First-principles data

crystal, case, theory, remark, formation energy of the Si vacancy [eV]
Si self-diffusion along the Σ9 (221)[1-10] symmetric tilt grain boundary in diamond-cubic Si, q = 0 e, PBEsol, not checked against measurements; not relaxed in its magnetic state, 3.15